* Pd2Si [P-62m], He trapped at a vacancy of Pd, the lowest of the inequivalent Pd sites, He next to 5 Si and 12 Pd: DFT-r2SCAN shortest He-Si interatomic distance 2.72 Å, shortest He-Pd interatomic distance 2.75 Å, He offset from the closest perfect-lattice Pd position (a vacancy) 0.13 Å